DFT results

formula	space group	case	theory	result
C6H11BrO2	P2_1/c	-	r2SCAN + spin-orbit coupling	r2SCAN E_g w/ SOC 5.37 eV
Y3Ni2Sn4	C2/m	-	r²SCAN	G-modulus 42.2 GPa; Young's modulus E 108 GPa; transverse contraction ratio 0.28; ρ 7.01 g/cm³; bulk modulus B 82.2 GPa; universal anisotropy factor A_U 1.1
Na2Cm2Ti3O10	I4/mmm	-	r²SCAN	VB1–VB2 splitting in the spin channel of the VBM 0.00 eV
CuTlIO6	P312	-	r²SCAN	magnetic moment per atom 0.12 μ_B/atom
PuAg2LaO2Te2	P4mm	-	r²SCAN	electric field gradient V_zz at Ag -1.77 ×10²¹ V/m²; (V_xx − V_yy)/V_zz at the Ag site 0.29; electric field gradient V_zz at La 11.5 ×10²¹ V/m²; (V_xx − V_yy)/V_zz at the La site 0.06; magnitude of e²qQ/h at the La site 57.3 MHz; max. NQR freq. (La) 12.3 MHz
SnCoMg14	P-6m2	-	r²SCAN	largest sphere-integrated spin magnetisation 1.85 μ_B
C6H8BrN	Pnma	-	r2SCAN+rVV10 shifted to the HSE06 gap	photon energy at which the direct absorption coefficient reaches 1 μm⁻¹ 3.85 eV; computed absorption onset energy minus bandgap 0.00 eV; photon energy at which the direct absorption coefficient reaches 10 μm⁻¹ 3.93 eV; absorption coefficient at 589 nm from direct transitions 0.00 per μm; ideal solar cell efficiency η (thickness L = 0.5 μm, direct absorption) 0.1 %
Ca2MnPt4Ga3	P-4m2	-	r²SCAN	largest sphere-integrated spin magnetisation 3.98 μ_B
MnK2CsCl8	P2/m	-	r2SCAN+U+rVV10	mean Bader effective charge Q_B of Cs 0.89 e; mean Bader effective charge Q_B of K 0.86 e; mean Bader effective charge Q_B of Mn 1.67 e; mean Bader effective charge Q_B of Cl -0.53 e
Pt4MgSr2Si3	P-4m2	-	r²SCAN	reflectance at a wavelength of 450 nm 50 %; reflectance at a wavelength of 550 nm 51 %; reflectance at a wavelength of 633 nm 58 %; reflectance at a wavelength of 650 nm 59 %
AlPtMgLa	Amm2	-	r²SCAN	abs. cross section per particle volume (small sphere in water, 400–700 nm) 17 μm²/μm³; abs. cross section per particle volume (small sphere in water, 700–1350 nm) 5.6 μm²/μm³
Mo2KO2F9	P2/c	-	r2SCAN+rVV10 shifted to the HSE06 gap	refractive index at 589 nm in a direction 7° from the a axis 1.69; index of refraction for b-polarized light (589 nm) 1.71; n(589 nm) nearly ⊥ ab 1.81
Sr2Pd4Zn3In	P-4m2	-	r²SCAN	ΔH_f -0.61 eV/atom
InZn2Au4	Cmcm	-	r²SCAN	⟨V_Bader⟩(Au) 21.0 Å³; ⟨V_Bader⟩(Zn) 11.9 Å³; ⟨V_Bader⟩(In) 16.7 Å³
NbRbOBr4	C2	-	r2SCAN+rVV10	valence-band density-of-states effective mass 17 mₑ; effective valence band density of states (300 K) 1.8e+21 cm⁻³; splitting of the top two valence bands 0.00 eV
AlAuSr	P-6m2	-	r²SCAN	gold 5d occupation number per atom 9.7; occupied Au 5d band center relative to the Fermi level -4.99 eV; aluminum 3p occupation number per atom 2.7; occupied Al 3p band center relative to the Fermi level -2.03 eV
cobalt(II) metaphosphate	C2/c	-	r2SCAN+U	spin splitting between the valence band edges 0.03 eV; spin splitting between the conduction band edges 0.11 eV
CuPd6Mg5	Immm	-	r²SCAN	real part of the relative permittivity at 633 nm -10; Im(ε) at 633 nm 12
Ba3PTe	P2_1/m	-	HSE06	computed bandgap energy 0.00 eV
Hg3MgS4	P-43m	-	r2SCAN+rVV10	energy above the convex hull 54 meV/atom; E_coh 2.60 eV/atom; ρ 6.32 g/cm³; spin-orbit-corrected formation energy per atom -0.561 eV/atom
GaPdSc3	Cmcm	-	r²SCAN	largest sphere-integrated spin magnetisation 0.39 μ_B
Pt3Ni	Imm2	-	r²SCAN	interband imaginary permittivity ε″ at 0.5 eV 147; interband imaginary permittivity ε″ at 0.75 eV 83; interband imaginary permittivity ε″ at 1 eV 53; interband imaginary permittivity ε″ at 1.25 eV 35; interband imaginary permittivity ε″ at 1.5 eV 31; interband imaginary permittivity ε″ at 2 eV 21
Be2GeCl6	C2/c	-	r2SCAN + spin-orbit coupling	spin splitting ΔE_VB 0.00 meV; spin-splitting parameter α of the valence band 0.00 eV Å; spin splitting of the conduction band 0.00 meV; spin-splitting strength α in the conduction band 0.00 eV Å
ZnAg7Ca2	P-4m2	-	r²SCAN	silver 4d occupation number per atom 9.9; occupied Ag 4d band center relative to the Fermi level -4.94 eV; zinc 3d occupation number per atom 10; occupied Zn 3d band center relative to the Fermi level -7.46 eV
tungsten(V) fluoride	C2/c	-	r2SCAN+U+rVV10	density-of-states mass of conduction electrons 11 mₑ; effective density of states for electrons at T = 300 K 9.4e+20 cm⁻³; separation between the lowest conduction band and the next one of the same spin 0.49 eV; energy offset to the CBM of the other spin channel 0.48 eV; hole effective mass 7.3 mₑ; valence-band density-of-states effective mass 8.0 mₑ
Sn3IrCo2Sc3	P-62m	Mössbauer hyperfine parameters of 193Ir	r²SCAN	isomeric shift of iridium referred to Ir metal 0.31 mm/s
BiGaBa2P	P2_1/m	-	r2SCAN+rVV10	resistivity–mean free path product along the worst axis 365 ×10⁻¹⁶ Ω m²
Ni2YTe3	P2_1/m	-	r²SCAN	reflectance at a wavelength of 450 nm 32 %; reflectance at a wavelength of 550 nm 33 %; reflectance at a wavelength of 633 nm 30 %; reflectance at a wavelength of 650 nm 30 %
VMnF6	P-1	-	HSE06	max. abs. magnetic moment per Mn atom (within atomic spheres) 4.23 μ_B; max. abs. magnetic moment per V atom (within atomic spheres) 0.81 μ_B
Ca2IrPt3Sn4	P-4m2	-	r²SCAN	abs. cross section per particle volume (small sphere in water, 400–700 nm) 26 μm²/μm³; abs. cross section per particle volume (small sphere in water, 700–1350 nm) 5.1 μm²/μm³
RbInSnCl4	I4mm	-	HSE06	computed bandgap energy 2.06 eV
CsAsP2Se7	C2	-	r2SCAN+rVV10	⟨V_Bader⟩(Cs) 38.8 Å³; ⟨V_Bader⟩(As) 17.4 Å³; ⟨V_Bader⟩(P) 15.0 Å³; ⟨V_Bader⟩(Se) 33.4 Å³